Simulation summary

Crystal, Space group, Case, Method, Result
Hf1 O4 Zn2, C2/m, "(010) in-plane biaxial strain of +1%, no out-of-plane cell relaxation", MACE-MPA-0+D3(BJ) (machine-learned potential), "energy relative to the unstrained cell 2.210 meV/atom; mean in-plane stress, positive in tension 2.760 GPa"
Hf1 N3 Sc2, P-3m1, -, PBEsol, resistivity at 300 K 12.3 μΩ cm